Computed values

At the SCAN level, Cs2PdS2 (Immm) shows a harmonic mean of the directional hole effective masses of 1.226 m0.
At the HSE12 level, La3AsP (C2/m) shows a DOS near EF (about ±0.4 eV) of 0.461 states/eV per atom.
According to DFT (LDA), BeCa3O4 (I-42m) has a ΔEf of -2.94 eV/atom.
At the rSCAN level, IrSn2 (P4_2/mnm) shows a DOS near EF (about ±0.2 eV) of 0.273 states/eV per atom.